First-principles data

[r²SCAN+rVV10] In3Sn (I4/mmm, No. 139) (remark: doubtful: it includes the strain energy of another functional's geometry): alloy formation energy referenced to the I4/mmm phases of indium and tin = 4.872 meV per atom